Computed values

Calculations on HfWN2 in Cm with rev-vdW-DF2 yield a mean density of states in a window of roughly ±0.4 eV centred on EF of 0.360 states/eV per atom and a total energy with respect to the C2/m-ordered phase of 2.882 meV/atom.
With r2SCAN+rVV10, we obtain for SnGe2Sb2S6 in R3m a mean density of states in a window of roughly ±0.4 eV centred on EF of 0.145 states/eV per atom.